First-principles data

- Ni at the Σ9 symmetric tilt GB in bcc W with boundary plane (114) and tilt axis [11̄0], substituted for W, areal solute concentration 2.35 atoms/nm²: PBEsol + Landauer transport (remark: the same calculation in r2SCAN missed its lab check on pure metals' clean boundaries; the functionals differ widely on the added resistance; may not be converged) specific resistance added to the clean boundary's 0.1 fΩ m², specific resistance 1.32 fΩ m², mean electron reflection probability 55.7 %, Landauer conductance per area 0.4218 ×10¹⁵ S/m²
- F at the Σ3(112)[11̄0] symmetric tilt GB in fcc Cu, substituted for Cu, areal solute concentration 6.39 atoms/nm²: r2SCAN + Landauer transport (remark: this method missed its lab check on pure metals' clean boundaries; the solute changed the boundary's structure; may not be converged) specific resistance added to the clean boundary's 0.855 fΩ m², specific resistance 0.960 fΩ m², mean electron reflection probability 52.0 %, Landauer conductance per area 0.5417 ×10¹⁵ S/m²
- Mg at the Σ9 (221)[11̄0] symmetric tilt grain boundary in fcc Ir, substituted for Ir, areal solute concentration 4.51 atoms/nm²: PBEsol + Landauer transport (remark: the same calculation in r2SCAN missed its lab check on pure metals' clean boundaries; may not be converged) specific resistance added to the clean boundary's 0.323 fΩ m², specific resistance 0.933 fΩ m², mean electron reflection probability 64.8 %, Landauer conductance per area 0.6948 ×10¹⁵ S/m²
- substitutional Mn on the Al site at the Σ5(210)[001] symmetric tilt grain boundary of CsCl-type NiAl, solute coverage of 5.45 nm⁻²: PBEsol + Landauer transport (remark: the same calculation in r2SCAN missed its lab check on pure metals' clean boundaries; what a magnetic solute adds depends strongly on the functional; may not be converged) specific resistance added to the clean boundary's 0.246 fΩ m², specific resistance 1.03 fΩ m², mean electron reflection probability 51.3 %, Landauer conductance per area 0.4982 ×10¹⁵ S/m²
- Mg at the [11̄0]-tilt Σ11 (113) symmetric grain boundary in fcc Al, substituted for Al, areal solute concentration 1.08 atoms/nm²: PBEsol + Landauer transport (remark: the same calculation in r2SCAN missed its lab check on pure metals' clean boundaries; may not be converged) specific resistance added to the clean boundary's 0.018 fΩ m², specific resistance 0.308 fΩ m², mean electron reflection probability 31.8 %, Landauer conductance per area 1.034 ×10¹⁵ S/m²
- H at the Σ9 (114)[11̄0] symmetric tilt grain boundary in fcc Rh, interstitial solute, 3.26×10¹⁴ atoms/cm²: r2SCAN + Landauer transport (remark: this method missed its lab check on pure metals' clean boundaries; may not be converged; the boundary changed form in its last relaxation) specific resistance added to the clean boundary's 0.031 fΩ m², specific resistance 0.440 fΩ m², mean electron reflection probability 51.0 %, Landauer conductance per area 1.159 ×10¹⁵ S/m²